Within DFT-r2SCAN, a Ga atom (bonded to 4 O; 3.63 Å from the defect) at an O vacancy holding one H (charge +1; as H on metal; the missing O was bonded to 2 Ga and 2 Zn; nearest metals Ga at 1.7 Å, Zn at 2.5 Å, Zn at 2.7 Å, Zn at 3.4 Å and Ga at 3.6 Å) in amorphous Ga-Zn-O with Ga:Zn = 1:2 (remark: such values missed their lab check; a learned potential made the glass; includes a lasting rearrangement of the glass) is found to have a ⁷¹Ga quadrupolar coupling constant C_Q of 19.0 MHz and an asymmetry parameter η of the electric field gradient tensor of 0.74.